[HSE12s] orthorhombic MnAl6: N(E) within ~0.4 eV of E_F = 0.225 states/eV per atom
[r2SCAN+SOC] ScHfSb in P4/nmm: N(E) within ~0.4 eV of E_F = 0.747 states/eV per atom
[r2SCAN] Sr2AuIn3 in Cm, Tl-for-In substitution (Tl_In) (site 3 of 3), sublattice concentration 1/12: N(E) within ~0.4 eV of E_F = 0.433 states/eV per atom
[HSE06] PtNi3CuAl3 in P4mm: N(E) within ~0.4 eV of E_F = 0.281 states/eV per atom
[BEEF-vdW] NaPoSe2 in I41/amd: N(E) within ~0.4 eV of E_F = 0.212 states/eV per atom
[TM] ordered HfS0.6SeTe0.4 in P3m1, I-for-Se substitution (I_Se) (site 2 of 5), sublattice concentration 1/15: N(E) within ~0.4 eV of E_F = 0.240 states/eV per atom
[rev-vdW-DF2] Pt2Sn3 in P6_3/mmc: N(E) within ~0.4 eV of E_F = 0.349 states/eV per atom
[PBEsol] La2CoMnO6 in R-3, In substituting for Mn, 1 in 4: N(E) within ~0.4 eV of E_F = 0.344 states/eV per atom, spin polarisation in the vicinity of the Fermi level = -3.15 %, total magnetization of the cell = 12.01 μ_B, maximum spin magnetic moment on a single atom = 2.799 μ_B
[HSE06] ZrRhAl2 in P4/mmm: N(E) within ~0.4 eV of E_F = 0.437 states/eV per atom
[BEEF-vdW] WTiMo2Te8 in P-6m2: N(E) within ~0.4 eV of E_F = 0.324 states/eV per atom
[rev-vdW-DF2] HfZr2Ti3N6 in P2/m, B-for-N substitution (B_N) (next to 4 Ti and 2 Zr), sublattice concentration 1/12: N(E) within ~0.4 eV of E_F = 0.397 states/eV per atom
[r2SCAN] ScHf5N5 in P-1: N(E) within ~0.4 eV of E_F = 0.310 states/eV per atom
[rMS-RPBEl] Ti6Al2P in P-62m: N(E) within ~0.4 eV of E_F = 0.881 states/eV per atom
[HSE06] Co2Si-type Pd2Sn, Ni-for-Sn substitution (Ni_Sn), sublattice concentration 1/8: N(E) within ~0.4 eV of E_F = 0.321 states/eV per atom
[HSE06] Y3GeTe2 in P-3m1, neutral Te antisite on the Ge site (Te_Ge), 24-site supercell: N(E) within ~0.4 eV of E_F = 0.348 states/eV per atom
[r2SCAN+SOC] h-TiAl2: N(E) within ~0.4 eV of E_F = 0.438 states/eV per atom